| formula | system | theory | remark | relaxation volume for q = +1, E_F at the VBM [Å^3] | relaxation volume ΔV_rel of the +1 charge state, Fermi energy at the conduction band edge [Å^3] |
|---|---|---|---|---|---|
| monoclinic ZrO2 | O interstitial adjacent to a Ti substitutional on Zr, most stable geometry for each charge state | DD-r2SCAN | not checked against measurements | 2.7 | 3.0 |